Simulation summary

[r2SCAN] Zr6PdTe2(10-10) slab [P-62m, hexagonal], 20.0 Å slab: electron work function = 3.69 eV
[r2SCAN] TiRh2, (010) film, about 12 Å thick, with Mn for the outermost Ti: electron work function = 4.81 eV